{"compound": "LaZnGaAl2", "space_group": "No. 44", "method": "MACE-MPA-0 (machine-learned potential)", "ΔH_f [eV atom⁻¹]": -0.46}
{"compound": "Ir5Ni", "space_group": "No. 123", "system": "+2% biaxial strain in the (110) plane", "method": "PBEsol+SOC", "DOS within ~0.2 eV of E_F [states/eV per atom]": 1.143}
{"compound": "IrRh2Al4", "space_group": "Cmmm", "method": "DFT-r2SCAN", "mean atomic volume [Å³/atom]": 14.7}
{"compound": "wurtzite ZnO", "system": "+0.8% biaxial strain in the (11-20) plane", "measured": "unstrained ZnO (P63mc): band gap = 3.2 eV (300 K)", "method": "DFT-HSE06", "calculated E_gap [eV]": 2.29}
{"compound": "MgTl2SiSe4", "space_group": "I-42m", "method": "DFT-PBEsol", "mean atomic volume [Å³/atom]": 25.6}
{"compound": "rutile GeO2", "space_group": "P42/mnm", "system": "+3% shear strain between [001] and [100]", "measured": "unstrained GeO2 (rutile, P42/mnm): highest zone-centre phonon = 870 cm⁻¹ (single crystal, B2g, Raman)", "method": "rigid-ion Morse (force field)", "remark": "without LO-TO splitting", "highest optical phonon frequency at Γ [cm^-1]": 976}
{"compound": "Ti4Si2CN", "space_group": "No. 164", "method": "r2SCAN+SOC", "DOS within ~0.2 eV of E_F [states/eV per atom]": 0.374}
{"compound": "half-Heusler TiPtGe", "system": "at 5 GPa", "method": "HSE12s", "mean atomic volume [Å³/atom]": 16.8}
{"compound": "Ti3Nb", "space_group": "No. 38", "measured": "Ti3Nb (phase not stated): band gap = 0 eV (a metal, no gap)", "method": "WC", "calculated E_gap [eV]": 0.00}
{"compound": "2H-SiC", "space_group": "P63mc", "system": "+4.5% shear strain between [1-100] and [0001]", "measured": "unstrained SiC (6H, P63mc): thermal conductivity = 4.9 W/(cm K) (300 K), thermal conductivity = 273 W/(m K) (single crystal, along c, 300 K, semi-insulating); unstrained SiC (hexagonal α, P63mc): thermal conductivity = 490 W/(m K) (single crystal, in the basal plane, 298 K)", "method": "PET-OMAD-S (machine-learned potential)", "isotropic average of the lattice thermal conductivity tensor at room temperature [W m-1 K-1]": 458.9, "phonon thermal conductivity κ_ph in the plane normal to c at room temperature [W m-1 K-1]": 489.6, "lattice thermal conductivity κ_L along c at room temperature [W m-1 K-1]": 397.4, "Tr(κ_L)/3 at room temperature with zero isotopic mass variance [W m-1 K-1]": 516.9}
{"compound": "TiAg3", "space_group": "I4/mmm", "method": "WC", "magnetic moment [μB per atom]": 0.16}
{"compound": "TiNiAl2", "space_group": "P4/mmm", "method": "rSCAN", "DOS within ~0.2 eV of E_F [states/eV per atom]": 0.566, "mean magnitude of the group velocity on the Fermi surface [10⁵ m/s]": 4.142}
{"compound": "PbSn2ZnS4", "space_group": "No. 8", "method": "MACE-MPA-0 (machine-learned potential)", "mean atomic volume [Å³/atom]": 25.9}
{"compound": "SrTiV2O8", "space_group": "No. 164", "system": "on the lattice of SrHfV2O8", "method": "DFT-HSE06", "mean NN distance [Å]": 1.801, "average of the 6 shortest interatomic distances from the Ti site [Å]": 1.960}
{"compound": "LaZrBiO6", "space_group": "No. 149", "method": "HSE06+BSE", "remark": "doubtful", "E_b (lowest direct exciton) [eV]": 0.740, "refractive index n at 589 nm with electron-hole interaction": 2.189}
{"compound": "GaS", "space_group": "No. 166", "system": "+0.75% shear strain between [11-20] and [0001]", "method": "BEEF-vdW", "lowest q = 0 optical phonon frequency ν_opt (minus sign if imaginary) [cm^-1]": 57.15}
{"compound": "CSi7", "space_group": "No. 160", "method": "DFT-HSE06", "calculated E_gap [eV]": 0.00}
{"compound": "CaZnSi", "space_group": "No. 109", "method": "DFT (LDA)", "ΔH_f [eV atom⁻¹]": -0.43}
{"compound": "Ba3LaO4", "space_group": "No. 12", "system": "-1.5% biaxial strain in the (001) plane", "method": "DFT-PBEsol", "DOS within ~0.2 eV of E_F [states/eV per atom]": 0.218, "E_strained − E_unstrained [meV/atom]": 4.479, "mean in-plane normal stress in the tension-positive convention [GPa]": -2.566}
{"compound": "TaFeCoSi", "space_group": "F-43m", "method": "DFT-HSE06", "remark": "without LO-TO splitting", "highest optical phonon frequency at Γ [cm^-1]": 289}
{"compound": "Nb2TiMo2", "space_group": "I4/mmm", "method": "OFR2", "DOS within ~0.2 eV of E_F [states/eV per atom]": 1.261}
{"compound": "Ba3MgN2O", "space_group": "No. 123", "method": "DFT-HSE06", "remark": "without LO-TO splitting", "highest optical phonon frequency at Γ [cm^-1]": 669}
{"compound": "In3Al2AsSb4", "space_group": "No. 160", "method": "r2SCAN+D4", "mean atomic volume [Å³/atom]": 31.1}
{"compound": "half-Heusler NbIrSn", "method": "DFT (LDA)", "calculated direct gap E_g,dir [eV]": 1.016}
{"compound": "B3As2Sb", "space_group": "No. 44", "method": "DFT-HSE06", "calculated direct gap E_g,dir [eV]": 2.058}
{"compound": "NaBiHf2O6", "space_group": "No. 146", "system": "+3% uniaxial strain along [11-20], other dimensions held", "method": "r2SCANh", "calculated E_gap [eV]": 4.50}
{"compound": "In4GaAsBi4", "space_group": "No. 44", "method": "DFT-r2SCAN", "calculated density [g/cm^3]": 6.816, "mean NN distance [Å]": 2.805, "a-axis length [Å]": 4.625, "lattice constant b [Å]": 4.628, "unit cell dimension c [Å]": 32.78, "average of the 4 shortest interatomic distances from the Bi site [Å]": 2.867}
{"compound": "BeAg2I4", "space_group": "I-42m", "method": "DFT-PBEsol", "hole conductivity effective mass (directional harmonic mean) [m_0]": 0.540, "G_H [GPa]": 7.04, "Hill-averaged Young's modulus [GPa]": 18.67, "c11 [GPa]": 23.57, "c12 [GPa]": 11.33, "c13 [GPa]": 17.01}
{"compound": "CrMo2Fe6Si3", "space_group": "No. 71", "method": "vdW-DF-cx", "DOS within ~0.4 eV of E_F [states/eV per atom]": 0.920, "degree of spin polarisation around E_F [%]": 68.00, "highest spin magnetic moment among all atomic sites [μ_B]": 1.463}
{"compound": "ZrSiO4", "space_group": "No. 119", "method": "DFT-PBEsol", "calculated direct gap E_g,dir [eV]": 5.023}
{"compound": "MgHgSn2As4", "space_group": "No. 82", "method": "DFT-HSE06", "calculated E_gap [eV]": 0.43}
{"compound": "TaBTe", "space_group": "No. 166", "method": "rVV10", "incompressibility [GPa]": 74}